We ran DFT-PBEsol on YSc2In3N6 in C2/m, no. 12 (ε_biax = +0.5% in the (010) plane) (remark: doubtful) and found that its mean electron mass is 0.21 m_e.
When In4SiGe3O14 in R-3m, no. 166 is calculated with DFT-PBE, the mean electron mass is 0.19 m_e.